First-principles data

tetragonal ScMnPd2 [P4/mmm] by r2SCAN+SOC -> orbital moments (spins along c, Mn) 0.011 μB, orbital moments (spins along a, Mn) 0.012 μB
tetragonal Fe4Rh4Pd5 [I4/m] by r2SCAN+SOC -> orbital moments (spins along c, Fe) 0.063 μB, orbital moments (spins along c, Rh) 0.070 μB, orbital moments (spins along a, Fe) 0.062 μB, orbital moments (spins along a, Rh) 0.068 μB
Rb2CrBr2Cl2 [Cmce] by r2SCAN+SOC -> orbital moments (spins along c, Cr) -0.007 μB, orbital moments (spins along b, Cr) -0.007 μB
trigonal HfMnAs2 [P-3m1] by r2SCAN+SOC -> orbital moments (spins along c, Hf) -0.007 μB, orbital moments (spins along c, Mn) 0.014 μB, orbital moments (spins along a, Mn) 0.024 μB
Pd14PtIn [Amm2] by r2SCAN+SOC -> orbital moments (spins along c, Pt) 0.105 μB, orbital moments (spins along a, Pt) 0.101 μB
tetragonal Nb6WFe [I4/mmm] by r2SCAN+SOC -> orbital moments (spins along a, W) -0.007 μB
orthorhombic Fe3Rh2Pd3 [Pmmm] by r2SCAN+SOC -> orbital moments (spins along c, Rh) 0.069 μB, orbital moments (spins along a, Rh) 0.062 μB
TiTa2Fe8Al [P3m1] by r2SCAN+SOC -> orbital moments (spins along c, Ti) -0.042 μB, orbital moments (spins along c, Al) -0.003 μB, orbital moments (spins along a, Ti) -0.040 μB, orbital moments (spins along a, Al) -0.005 μB
monoclinic AgMnO2 [C2/m] by r2SCAN+SOC -> orbital moments (spins along [1 −0.11 0.52], Mn) -0.019 μB, orbital moments (spins along [−0.35 1 0.77], Mn) -0.002 μB
W2FeRh9 [P4/mmm] by r2SCAN+SOC -> orbital moments (spins along a, Fe) 0.075 μB, orbital moments (spins along b, Fe) 0.078 μB
tetragonal TiAu4 [I4/m] by r2SCAN+SOC -> orbital moments (spins along c, Ti) 0.036 μB, orbital moments (spins along a, Ti) 0.056 μB
Ac2FeInO6 [C2/m] by r2SCAN+SOC -> orbital moments (spins along [−0.32 −0.22 1], Fe) 0.018 μB, orbital moments (spins along [0.69 −0.09 1], Fe) 0.016 μB
millerite-type NiSe by r2SCAN+SOC -> orbital moments (spins along c, Ni) 0.029 μB, orbital moments (spins along a, Ni) 0.037 μB
tetragonal V2FeNi [P4/mmm] by r2SCAN+SOC -> orbital moments (spins along c, Fe) 0.037 μB, orbital moments (spins along a, Fe) 0.034 μB
tetragonal CoNi2InC [P4/mmm] by r2SCAN+SOC -> orbital moments (spins along c, In) -0.003 μB, orbital moments (spins along c, C) -0.004 μB, orbital moments (spins along a, Co) 0.026 μB, orbital moments (spins along a, In) -0.001 μB
orthorhombic ZrTiCo11 [Imm2] by r2SCAN+SOC -> orbital moments (spins along c, Zr) -0.028 μB, orbital moments (spins along c, Ti) -0.022 μB, orbital moments (spins along a, Zr) -0.024 μB, orbital moments (spins along a, Ti) -0.023 μB
tetragonal Zr2FeIr2CuAl2 [P-4m2] by r2SCAN+SOC -> orbital moments (spins along c, Fe) 0.076 μB, orbital moments (spins along a, Fe) 0.078 μB
orthorhombic Ni3Pd2Pt3 [Pmmm] by r2SCAN+SOC -> orbital moments (spins along c, Pd) 0.015 μB, orbital moments (spins along b, Pd) 0.002 μB
Li2MnO2 [P-3m1] by r2SCAN+SOC -> orbital moments (spins along [0.50 1 −0.23], Mn) 0.002 μB, orbital moments (spins along [0.42 0.84 1], Mn) 0.002 μB
W2CoIr5 [Amm2] by r2SCAN+SOC -> orbital moments (spins along b, Co) 0.059 μB
tetragonal Nb2FeAu [P4/mmm] by r2SCAN+SOC -> orbital moments (spins along c, Fe) 0.048 μB, orbital moments (spins along a, Fe) 0.034 μB
tetragonal TiMn4Al3 [P4/mmm] by r2SCAN+SOC -> orbital moments (spins along c, Ti) -0.014 μB, orbital moments (spins along a, Ti) -0.013 μB
ZrFeB4 [Cmmm] by r2SCAN+SOC -> orbital moments (spins along c, Fe) 0.039 μB, orbital moments (spins along [1 −4 0], Fe) 0.027 μB
FePt2Cu [Pmmm] by r2SCAN+SOC -> orbital moments (spins along b, Fe) 0.054 μB, orbital moments (spins along b, Pt) 0.067 μB, orbital moments (spins along c, Fe) 0.074 μB, orbital moments (spins along c, Pt) 0.075 μB, orbital moments (spins along c, Cu) -0.005 μB
Ta2FePd [P4/mmm] by r2SCAN+SOC -> orbital moments (spins along a, Ta) 0.010 μB
tetragonal TiCrSi [P4/nmm] by r2SCAN+SOC -> orbital moments (spins along c, Cr) -0.011 μB, orbital moments (spins along a, Cr) -0.011 μB
tetragonal YTa2Fe2 [I4/mmm] by r2SCAN+SOC -> orbital moments (spins along a, Fe) 0.028 μB
Mg2Mn3O8 [R3m] by r2SCAN+SOC -> orbital moments (spins along c, Mn) -0.014 μB
tetragonal BaCo2P2 [I4/mmm] by r2SCAN+SOC -> orbital moments (spins along c, Co) 0.007 μB, orbital moments (spins along a, Co) 0.009 μB
Fe2CoInN [P4/mmm] by r2SCAN+SOC -> orbital moments (spins along a, In) -0.005 μB
MnCo4Al3 [Pmmm] by r2SCAN+SOC -> orbital moments (spins along a, Mn) 0.018 μB, orbital moments (spins along b, Mn) 0.017 μB
orthorhombic Fe3Ni3Ir2 [Immm] by r2SCAN+SOC -> orbital moments (spins along b, Ir) 0.018 μB